Calculated properties

When MoNi (P4/mmm) (+1.6% biaxial strain in the (001) plane) is calculated with r²SCAN, the density of electronic states g(E) within roughly 0.4 eV on either side of the Fermi level is 0.971 states/eV per atom.